amorphous In-Ga-O with In:Ga = 3:1, H atom (neighbours In at 1.80 Å (which has 5 O), In at 1.92 Å (5 O); nearest O at 2.48 and 2.51 Å) at interstitial H (charge -1; as H on metal; nearest metals In at 1.8 Å, In at 1.9 Å, Ga at 2.8 Å, Ga at 3.2 Å and In at 3.5 Å) by LAK on r2SCAN geometries (remark: such values missed their lab check, which had only other elements; a learned potential made the glass; usually not the lowest form at this charge) → ²H quadrupolar coupling constant (C_Q) 0.067 MHz, η (EFG) 0.23
reaction Rh(hfac)(CO)2* + O* → Rh(CO)2* + CF3C(O)2CHC(CF3)O* on Rh(111), hfac: hexafluoroacetylacetonate by harmonic transition-state theory on optB88-vdW//rev-vdW-DF2 (remark: the same calculation in rev-vdW-DF2 missed its lab check on barriers; the saddle is only one stage's, and another may be higher; DFT didn't follow the whole path) → log10 of the forward rate coefficient in s⁻¹ per surface site at 200 °C, for unit coverages of the reactants -1.7, log10 of the forward rate coefficient in s⁻¹ per surface site at 300 °C, for unit coverages of the reactants 0.8, log10 of the forward rate coefficient in s⁻¹ per surface site at 400 °C, for unit coverages of the reactants 2.5, log10 of the reverse rate coefficient in s⁻¹ per surface site at 300 °C, for unit coverages of the reacting species 10.2
GaP (gallium monophosphide), carbon interstitial migration, path: the lowest for long-range travel, charge 0 by DFT (PBEsol) (remark: not checked against measurements) → diffusion barrier 0.80 eV, pressure derivative of the migration barrier, dE_m/dP -0.7 Å^3, minimum ∂E_m/∂ε_biax over orientations, (001) plane, tensile strain positive -117 meV/%, biaxial strain sensitivity of the activation energy for migration, (001) plane, tension positive, signed maximum over orientations 86 meV/%, lowest (signed) strain coefficient of the migration energy among orientations, under uniaxial tension along [110] -75 meV/%, max. dE_m/dε over orientations (uniaxial stress ∥ [110], tensile ε > 0) 72 meV/%
free pair of neutral phosphorus and platinum atoms, lowest potential curve found, separated-atom asymptote set to zero by scalar-relativistic CCSD(T) (remark: not checked against measurements) → interatomic potential at 0.5 Å 1653.0 eV, interatomic potential at 0.6 Å 916.1 eV, interatomic potential at 0.7 Å 543.1 eV, interatomic potential at 0.8 Å 332.9 eV, interatomic potential at 0.9 Å 204.6 eV
tetragonal (P42/nmc) ZrO2 with Sb on 12.5% of the cation sites and compensating vacancies on 3.12% of the O sites, stress-free, one quasi-random Zr28Sb4O62 cell by HSE06 on r2SCAN+rVV10 geometries (remark: not checked against measurements; the tetragonal cell is distorted, and is tetragonal only on average) → theoretical band gap E_g (counting any defect levels) 3.79 eV
Si0.5Ge0.5(100), with OH on each dimer's Si and H on its Ge, on alternate sides of the row, reaction aniline → NHPh* + H* (by N-H scission, opening one of the surface's Si-Ge bonds), 1.22 nm² of surface per supercell by rev-vdW-DF2//r2SCAN+rVV10 (remark: r2SCAN+rVV10 missed its lab check on barriers; a higher saddle may lie on the way; one random arrangement of the alloy) → activation barrier from the adsorbed state 0.92 eV, transition-state energy relative to the separated reactants 0.19 eV
the reaction CH2C(C)O* → CH2* + CCO* on Ru(10-11) by harmonic transition-state theory on r2SCAN+rVV10//rev-vdW-DF2 (remark: the same calculation in rev-vdW-DF2 missed its lab check on barriers) → log10 of the forward rate coefficient in s⁻¹ at 200 °C 6.5, log10 of the forward rate coefficient in s⁻¹ at 300 °C 7.8, log10 of the forward rate coefficient in s⁻¹ at 400 °C 8.8, log10 of the reverse rate coefficient in s⁻¹ per surface site at 300 °C, for unit coverages of the reacting species 3.5
gas-phase dissociative ionization e⁻ + ZrCl4(NHMe2) → ZrCl4⁺ + HNMe2 + 2 e⁻ by ωB97M-V//ωB97X-D3(BJ) (remark: not checked against measurements) → thermochemical threshold at 0 K 12.41 eV
Al8Mo3 in C2/m, exchange of a host Al atom with a neighboring Al vacancy, hop distance 2.68 Å, (Δx/a, Δy/b, Δz/c) = (-0.05, -0.5, 0.18) for β = 101°, starting at the 4i Al site with closest neighbor Al at 2.68 Å and ending at the 4i Al site with closest neighbor Al at 2.68 Å by RPBE + a wind-force scattering model (remark: the same calculation in r2SCAN missed its lab check; the scattering model may not suit this case; may be far off, as the crystal has few carriers; the calculated sign isn't robust; its sign is often wrong in transition metals) → wind effective valence times resistivity, K, with the current parallel to the atomic jump (negative sign for a wind force along the electron flow) -125 μΩ cm
antipolar orthorhombic (Pbca) Hf0.5Zr0.5O2 doped with 6.25 cat.% La, charge-compensated by oxygen vacancies on 1.56% of the O sites, 0 GPa, Hf15Zr15La2O63 quasirandom supercell, single configuration by DFT (r2SCAN) (remark: not checked against measurements) → energy referenced to the polar Pca21 structure -6.0 meV per formula unit
FeB-type NiY, crystal structure from r²SCAN, cell edges b, c, a in order of increasing length by PBEsol + Boltzmann transport with a constant mean free path (remark: not checked against measurements) → transverse orbital magnetoresistance ratio averaged over three axes for field times mean free path of 100 T nm 1.1 %, transverse orbital magnetoresistance ratio averaged over three axes for field times mean free path of 1000 T nm 36 %, longitudinal Lorentz-force magnetoresistance Δρ/ρ_0 (three-axis mean, B × mean free path = 100 T nm) 0.81 %, longitudinal Lorentz-force magnetoresistance Δρ/ρ_0 (three-axis mean, B × mean free path = 1000 T nm) 20 %
amorphous SiO2 with 4.1 OH per nm², tetrakis(dimethylamido)hafnium adsorbed on a full inhibitor layer of CF3COOH (bound by CF3COOH + OH* → C2O2F3* + H2O; 3.4 per nm²), 1.45 nm² cell by r2SCAN+rVV10 (remark: not checked against measurements; one patch of a glass that a learned potential made; the slab has a lower form) → adsorption energy for molecular (undissociated) adsorption, negative if favorable -0.67 eV
an isolated pair of neutral Ca and Rb atoms, lowest electronic state found, relative to the separate atoms by scalar-relativistic Hartree-Fock (remark: not checked against measurements) → interatomic potential at 2 Å 7.896 eV, interatomic potential at 2.2 Å 5.093 eV, interatomic potential at 2.4 Å 3.438 eV, interatomic potential at 2.6 Å 2.440 eV, interatomic potential at 2.8 Å 1.783 eV, interatomic potential at 3 Å 1.323 eV
N/Pt(111) adlayer system with atomic N, slab area 1.29 × 10⁻¹⁴ cm² per cell by r2SCAN+rVV10//rev-vdW-DF2 → average formation energy per adsorbate at a coverage of 0.8 nm⁻², relative to gas-phase N2 -0.04 eV, average formation energy per adsorbate at a coverage of 2.3 nm⁻², relative to gas-phase N2 0.07 eV, average formation energy per adsorbate at a coverage of 4.7 nm⁻², relative to gas-phase N2 0.29 eV, average formation energy per adsorbate at a coverage of 5.4 nm⁻², relative to gas-phase N2 0.36 eV, average formation energy per adsorbate at a coverage of 7.0 nm⁻², relative to gas-phase N2 0.57 eV, average formation energy per adsorbate at a coverage of 9.3 nm⁻², relative to gas-phase N2 0.88 eV
gas-phase dissociation GeHMe2Cl → GeHMe2 + Cl by CCSD(T)//ωB97X-D3(BJ) (remark: not checked against measurements) → bond cleavage energy at 0 K 4.38 eV
anatase TiO2 supercell of 16 formula units with 2 Ga and 1 Mo substituting for Ti, lowest-energy configuration in the search, zero-stress geometry, symmetry P-4m2, a ≤ b along the parent anatase axes, single-domain crystal at constant strain, 0 K by r2SCAN+rVV10 with PBEsol's Born charges and ε∞ (remark: this method missed its lab check) → effective k value along b over ±1 MV/cm 47.3, electric-field-induced polarisation in the b direction under 1 MV/cm 4.10 μC cm⁻², energy-storage density W at E = 1 MV/cm (E ∥ b) 2.05 J/cm³
hydroxylated monoclinic HfO2(-111), with 2.3 terminal OH and 2.3 bridging OH per nm², C atom (bonded to O and Mo; one of 5 alike) of intact adsorbed Mo(CO)6, coverage 0.76 per nm² by r2SCAN on r2SCAN+rVV10 geometries (remark: a bond of the surface opens) → Bader charge on C in the ground state 0.79 e, Bader charge on core-ionised C, counting the hole's positive charge 0.22 e, Bader electrons gained by the adsorbate upon core-hole creation (overestimates the charge transfer) 0.18, difference between the highest and lowest initial-state C 1s shifts of like atoms 0.53 eV
pristine W(110), trimethoxy(phenyl)silane adsorbed, 1.13 nm² of surface per supercell by r2SCAN+rVV10 (remark: crowded by its periodic images) → nearest-neighbour distance from the molecule's C to surface W 2.18 Å, nearest-neighbour distance from the molecule's O to surface W 2.26 Å, nearest-neighbour distance from the molecule's Si to surface W 3.11 Å, adsorption-induced strain of the molecule's most stretched C–C bond 6 %, net molecular charge in the adsorbed state (Bader partitioning) -1.48 e
Ge (germanium) in Fd-3m, arsenic replacing germanium at the Shockley partial of 90° character, Burgers vector 1/6⟨112⟩, line along ⟨110⟩, glide plane (111), core structure: glide set, with the double-period reconstruction, one defect per 16.1 Å of line by DFT (r2SCAN) → shortest interatomic distance to As at the core in charge state +1 2.44 Å, Loewdin partial charge of the arsenic atom at the dislocation core, for overall defect charge +1 0.10 e, distance from the dislocation core center to the most stable site, q = +1 4.5 Å, excess Voronoi cell volume in the defect-free core at its preferred segregation site (charge state +1) -5.8 %
bare Cu(111) surface, Br atom (in Br2Sn; bonded to Sn, and to 3 Cu of the surface; one of 2 alike) of reacted SnBr4 (split into Br2Sn (on Cu) and 2 × Br (on Cu)), adsorption density 1.14 nm⁻² by PBEsol ΔSCF on r2SCAN+rVV10 geometries (remark: not checked against measurements; other products may be lower) → Br 3d5/2 BE shift (after adding the work function of the surface without adsorbates, reference: Br attached to Sn in SnBr4 vapor) -2.33 eV
Cu2O(100) model of the Cu native oxide, with 5.6 bridging OH sites per nm², MoOF4 adsorbed, 1.43 nm² of surface per supercell by transition-state theory on r2SCAN+rVV10 (remark: not checked against measurements; an electron probably moves on adsorption) → Arrhenius activation energy for molecular desorption (250 °C) 1.68 eV, log10(ν_des / s⁻¹) for desorption of the intact molecule at 250 °C 17.1, log10 of the rate coefficient for molecular desorption in s⁻¹ at 150 °C -2.9, log10 of the rate coefficient for molecular desorption in s⁻¹ at 250 °C 0.9, log10 of the rate coefficient for molecular desorption in s⁻¹ at 350 °C 3.5, log10 of the rate coefficient for molecular desorption in s⁻¹ at 450 °C 5.4
amorphous InGaZnO_x (In/Ga/Zn molar ratio 3/1/1), In atom (bonded to 5 O; 3.15 Å from the defect) at interstitial H (charge +1; as a hydroxyl; nearest metals In at 2.6 Å, In at 2.6 Å, In at 2.8 Å, In at 2.9 Å and In at 3.1 Å) by HSE06 on r2SCAN geometries (remark: such values missed their lab check, which had only other elements; a learned potential made the glass) → ¹¹⁵In quadrupolar coupling constant C_Q -334 MHz
HfO2 in the antipolar Pbca phase with Si substituting on 6.25% of cation sites and uncompensated V_O on 1.56% of O sites, 0 GPa, Hf30Si2O63 quasirandom supercell, single configuration by r2SCAN+rVV10 → mean atomic charge of Si from Bader analysis 2.55 e, mean atomic charge of Hf from Bader analysis 2.73 e, mean atomic charge of O from Bader analysis -1.38 e
surface reaction Mo(NH)Cl3(ads) → MoCl3(ads) + NH(ads) on Mo/N-terminated β-Mo2N(001) by harmonic transition-state theory on rev-vdW-DF2 (remark: this method missed its lab check on barriers; a much lower path may exist) → log10 of the reverse rate coefficient in s⁻¹ per surface site at 300 °C, for unit coverages of the reacting species 3.9